DFT results

When the P21/c monoclinic phase of HfO2 with Al dopants on 6.25% of cation sites and V co-dopants on 6.25% (σ = 0, single SQS configuration, Hf28Al2V2O64) is calculated with r2SCAN+rVV10, the ⟨ε^S⟩, static relative permittivity is 20.0, the lowest eigenvalue of the clamped static dielectric tensor is 15.2, the intermediate principal static dielectric constant (strain-clamped) is 22.0 and the highest principal component of the static clamped-strain permittivity is 22.8.
We ran a collision-limit estimate on ωB97M(2)//PBE0-D3(BJ) on the gas-phase reaction MoO2F2 → MoO2F + F (remark: not checked against measurements) and found that its log10 of the upper limit to the high-pressure-limit rate constant (s⁻¹) at 200 °C is -42.3, its log10 of the upper limit to the high-pressure-limit rate constant (s⁻¹) at 300 °C is -31.8 and its log10 of the upper limit to the high-pressure-limit rate constant (s⁻¹) at 400 °C is -24.4.
We ran HSE06 on interstitial Nb in diamond cubic Si (space group Fd-3m) (charge 0, spin 1/2, about C3v symmetry) (remark: sensitive to the k-mesh) and found that its total net spin on niobium atoms is 0.42 electrons and its total net spin on silicon atoms is 0.58 electrons.
We ran rev-vdW-DF2 on CH2CO* + O* → CHCO* + OH* on Ru(10-15) (remark: not checked against measurements) and found that its ΔrE for separately adsorbed species is 0.04 eV.
When a surface Ti atom (bonded to 5 N, and to C of the adsorbate; 0.1 Å below the adsorbate-free surface's top heavy atom) beside reacted SiMe3Cl (split into C3H9Si (on N and Ti) and Cl (on Ti)) on bare TiN (100) substrate (θ = 0.86 nm⁻²) is calculated with r2SCAN+rVV10 (remark: other products may be lower), the shortest Ti–N bond is 2.02 angstrom, the longest Ti–N bond length is 2.25 angstrom and the distance from surface Ti to the bonded C atom of the adsorbate is 2.75 angstrom.
When one Nb atom on free-standing graphene with a six-atom hole (one ring) whose 6 rim atoms each carry one H (where it lands) is calculated with r2SCAN+rVV10 (remark: this method missed its lab check), the magnitude of z relative to the sheet midplane is 1.74 angstrom.
When MoOF4 + SiH2 → MoO(SiH2F)F3 (insertion, gas phase) is calculated with r2SCAN-D4//ωB97X-D3(BJ) (remark: the same calculation in ωB97M-V missed its lab check on transition metals' reaction enthalpies), the reaction enthalpy ΔHr (298 K) is -258.4 kJ/mol.
We ran r2SCAN-D4//ωB97X-D3(BJ) on gaseous AlMe2(NCO) (name: (isocyanato)dimethylaluminium) (remark: not checked against measurements) and found that its vertical IE is 9.39 eV, its ionization energy (adiabatic) is 9.16 eV, its AEA is 0.52 eV and its first VDE of the corresponding monoanion is 1.42 eV.
We ran DD-PBE0 on HSE06 geometries on the Sn_In-V_In associate in InGaZnO4 (space group #10) (Ga and Zn ordered in rows, charge -1, spin 1/2, on the In site with 6 O at a mean 2.19 Å and the In site with 6 O at a mean 2.19 Å, about C1 symmetry, nucleus: O with 1 Zn at 2.02 Å and 2 In at 2.23 Å, with the most spin) and found that its ¹⁷O isotropic hyperfine coupling constant is -50.4 MHz, its ¹⁷O anisotropic HFCC A_aniso (A∥ = A_iso + 2A_aniso) is -133 MHz, its quadrupolar coupling constant χ of oxygen-17 is -14.6 MHz and its net spin within the atom's Voronoi cell is 0.927 electrons.
When layer of I adatoms on the Si-terminated (112) surface of tetragonal MoSi2 (surface cell area 1.24 nm²) is calculated with rev-vdW-DF2 (remark: not checked against measurements; the surface itself rearranges), the integral formation energy per adsorbate at 5.6 nm⁻², referred to gaseous I2 is -1.36 eV, the integral formation energy per adsorbate at 6.5 nm⁻², referred to gaseous I2 is -1.27 eV, the integral formation energy per adsorbate at 7.3 nm⁻², referred to gaseous I2 is -1.21 eV, the integral formation energy per adsorbate at 8.1 nm⁻², referred to gaseous I2 is -1.09 eV, the integral formation energy per adsorbate at 8.9 nm⁻², referred to gaseous I2 is -0.90 eV and the integral formation energy per adsorbate at 9.7 nm⁻², referred to gaseous I2 is -0.76 eV.
We ran ωB97X-D3(BJ) on gaseous Sn(tBu)(NMe2)3⁺ (doublet, cation of: (tert-butyl)tris(dimethylamido)tin) and found that its maximum N-Sn-N angle is 112 degrees.
When (Lu,Ta)-codoped HfO2 in the non-polar Pbcn phase, with Lu on 12.5% and Ta on 12.5% of cation sites (σ = 0, single SQS configuration, Hf24Lu4Ta4O64) is calculated with LDA (remark: not checked against measurements), the total energy difference with respect to the polar Pca2_1 polymorph is 105.0 meV per formula unit.
We ran r2SCAN+rVV10 on the reaction Si-O + HBr → Si-Br + H-O of one molecule with one Si-O bond in a-SiO2 (3-bond average, typical sites) (remark: this method missed its lab check on reaction energies; a learned potential made the glass; at some sites the attacked bond doesn't fully break) and found that its E(product) − E(empty glass) − E(free molecule) is 1.22 eV.
When the Si0.5Ge0.5(100)-(2×1):H surface (one H on each dimer atom) with 6.5 O per nm² then adsorbed (1.23 nm² surface cell) is calculated with r2SCAN+rVV10 (remark: a rebuilt layer, which a real surface needn't reach; from a provisional projection; one random arrangement of the alloy), the ICOHP(O-Si), mean for added O bonded to 2 Si is -8.41 eV and the ICOBI-derived mean bond order of O–Si bonds formed by added O having 2 Si in the first coordination shell is 0.75.
We ran r2SCAN+rVV10 on trisilylamine adsorbed on bare β-Ga2O3(010) (0.73 intact molecules per nm²) (remark: not checked against measurements; the surface is metastable, as it has a lower form; at best metastable, as a reacted form is lower in r2SCAN+rVV10) and found that its electronic adsorption energy ΔE_ads, exothermic negative is -2.19 eV.
We ran binary-encounter-Bethe (BEB) theory on Hartree-Fock orbitals with an ωB97M-V threshold on gaseous GaCl3(NCMe) (name: (acetonitrile)trichlorogallium) (remark: not checked against measurements) and found that its total electron-impact ionization cross section at 12 eV is 0.203 Å², its total electron-impact ionization cross section at 15 eV is 2.25 Å², its total electron-impact ionization cross section at 20 eV is 6.21 Å², its total electron-impact ionization cross section at 30 eV is 11.8 Å², its total electron-impact ionization cross section at 50 eV is 16.5 Å² and its total electron-impact ionization cross section at 70 eV is 17.6 Å².
When atomic Ni on the Ni/Si-terminated NiSi(111) surface (surface cell area 1.16 nm²) is calculated with RPBE//rev-vdW-DF2 (remark: not checked against measurements), the E_f per adsorbate at 0.9 nm⁻² (average, referenced to bulk Ni) is -0.59 eV, the E_f per adsorbate at 2.6 nm⁻² (average, referenced to bulk Ni) is -0.61 eV, the E_f per adsorbate at 5.2 nm⁻² (average, referenced to bulk Ni) is -0.38 eV and the E_f per adsorbate at 7.8 nm⁻² (average, referenced to bulk Ni) is -0.29 eV.
We ran a collision-limit estimate on ωB97M(2)//PBE0-D3(BJ) on the gas-phase reaction WCl6 → WCl5 + Cl (remark: not checked against measurements; spin-orbit coupling is treated only roughly) and found that its log10 of the upper limit to the high-pressure-limit rate constant (s⁻¹) at 200 °C is -4.6, its log10 of the upper limit to the high-pressure-limit rate constant (s⁻¹) at 300 °C is -0.7 and its log10 of the upper limit to the high-pressure-limit rate constant (s⁻¹) at 400 °C is 2.0.
We ran r2SCAN on the fcc Ir Σ3(112)[1-10] symmetric tilt GB with B solute (interstitial, 1.38 solute atoms/nm²) and found that its closest B-Ir approach is 2.08 angstrom, its q_Bader(B solute) is 0.36 e and its normal expansion relative to the clean grain boundary is 0.05 angstrom.
We ran rev-vdW-DF2//r2SCAN+rVV10 on the reaction HfCl4 → HfCl3* + Cl* at a full inhibitor layer of acetic acid (bound by AcOH + OH* → C2H3O2* + H2O; 6.7 per nm²) on a-HfO2 (6.7 OH/nm²) (1.19 nm² supercell) (remark: not checked against measurements; from a constrained structure, not a true saddle; one patch of a glass that a learned potential made; other bonds change too) and found that its ΔE‡ relative to the separated reactants is 3.12 eV, its energy barrier with respect to the adsorbed state is 4.48 eV and its shift of the transition-state energy by the inhibitor, inhibited less uninhibited surface, each at its best site is 4.88 eV.
When the sublimation Ga2(NEt2)2(tBu)2H2(s) → Ga2(NEt2)2(tBu)2H2(g) (P21/c molecular crystal with 2 formula units in the primitive unit cell) is calculated with rev-vdW-DF2 (remark: this method missed its lab check on differences between like compounds; this functional's sublimation energies depend on the pseudopotentials), the sublimation energy at 0 K without ZPE is 119.2 kJ/mol, the ΔH_sub(298 K) estimated as ΔE_static − 2RT is 114.3 kJ/mol, the ΔE (crystal → unrelaxed gas-phase molecules) is 122.1 kJ/mol and the energy of the gas-phase optimised molecule relative to the isolated molecule in its crystal conformation is -2.9 kJ/mol.
When an O atom (of a hydroxyl; neighbours In at 2.14 Å (which has 6 O), In at 2.17 Å (6 O), In at 2.20 Å (5 O); H at 1.044 Å; 1.04 Å from the defect) at interstitial H (charge +1; as a hydroxyl; nearest metals In at 2.5 Å, In at 2.6 Å, In at 2.7 Å, In at 2.7 Å and In at 2.7 Å) in amorphous In2O3 (spectral broadening 1 eV, measured ZnO peak used as the energy calibration standard) is calculated with r2SCAN with a full core hole (remark: not checked against measurements; a learned potential made the glass), the σ_peak (O K-edge absorption, 1st of 2 peaks) is 0.69 Mb and the O K-edge absorption cross section at the 2nd of 2 peaks is 1.56 Mb.
When [TaF5(H2O)2](aq) (capped octahedral, singlet) is calculated with B3LYP-D4/C-PCM with no outer waters, the O–H bond length of the H with the most positive partial charge is 0.973 angstrom, the zero-point energy correction is 162.6 kJ/mol and the number of atoms directly bonded to the tantalum atom is 7.
We ran r2SCAN ΔSCF on the O_N-F_i associate in hexagonal GaN (charge 0, atom: O with 3 Ga at 1.86 to 1.96 Å and 1 F at 2.22 Å, part of the defect) (remark: such values missed their lab check) and found that its O 1s core-level binding energy shift relative to substitutional O on the N site in charge state +1 is -1.50 eV, its initial-state contribution to the O 1s core-level shift relative to substitutional O on the N site in charge state +1 is -1.72 eV and its final-state screening term in ΔEB(O 1s) relative to O_N(q = +1) is 0.22 eV.
When intact adsorbed SiF4 on bare AlN(10-10) (coverage 1.08 per nm²) is calculated with r2SCAN on r2SCAN+rVV10 geometries (remark: at best metastable, as a reacted form is lower), the ΔVL on adsorption with respect to the adsorbate-free substrate is -0.62 eV.
When Sb (space group #221) (at the r2SCAN equilibrium geometry) is calculated with r2SCAN (remark: without dispersion, so weakly bound layers or chains may lie too far apart; the lattice has imaginary phonons at 295 K in one or more functionals), the areal ballistic conductance for transport normal to the (001) plane is 0.878 ×10¹⁵ S/m², the areal ballistic conductance for transport normal to the (110) plane is 1.05 ×10¹⁵ S/m² and the areal ballistic conductance for transport normal to the (111) plane is 1.16 ×10¹⁵ S/m².
When gaseous Hf(SH)4 (name: tetrakis(sulfanyl)hafnium) is calculated with ωB97X-D3(BJ), the Hf–S distance (center to ligand) is 2.412 angstrom, the minimum S-Hf-S angle is 109 degrees and the maximum S-Hf-S angle is 110 degrees.
We ran HSE06 on interstitially incorporated H close to where the SiO2 film meets the Si(001) substrate in model 2 (0.4 Å into the Si from interface 2, bonded to 2 Si at charge +1, bonded to 1 Si at charge -1, Fermi level at the VBM of Si, against H2 molecules) (remark: one site in one model; its depth differs with its charge; not checked against measurements) and found that its E_form(q = +1) is 0.30 eV.
We ran rev-vdW-DF2 on the decomposition CH3CH(CH)CH3* → CH3CH(C)CH3* + H* over Al-terminated γ-TiAl(110) (remark: not checked against measurements) and found that its ΔrE for separately adsorbed species is -0.43 eV.
When an O atom (bonded to 1 In, 2 Ga and 1 Zn; 2.66 Å from the defect) at interstitial H (charge +1; as a hydroxyl; nearest metals Ga at 2.4 Å, In at 2.5 Å, Ga at 2.7 Å, Ga at 2.8 Å and In at 3.2 Å) in amorphous indium gallium zinc oxide with an atomic ratio of In:Ga:Zn = 2:2:1 is calculated with r2SCAN (remark: such values missed their lab check; a learned potential made the glass; the sign means little, as η is near 1), the electric quadrupole coupling constant C_Q of the O-17 nucleus is -3.82 MHz and the electric field gradient asymmetry parameter is 0.92.
When the gas-phase ion-pair formation e⁻ + TeH(vinyl) → Te(vinyl)⁺ + H⁻ + e⁻ is calculated with CCSD(T)//ωB97X-D3(BJ) (remark: not checked against measurements), the thermochemical onset at 0 K is 10.21 eV.
We ran ωB97M-V/SMD//B3LYP-D4 on the second intermediate in the aqueous cleavage of the Si-C bond of Si(CH2SiH3)2(OH)-CH2SiH3 (a cluster model of SiC or SiCO) by acid hydrolysis with H3O⁺ (3 further explicit waters, etchant at 1 mol/L, dissociative path; at this point: with the bond broken and nothing in its place) and found that its IAO-derived charge of the silicon center is 1.62 e and its IAO-derived partial atomic charge on the C being displaced is -0.89 e.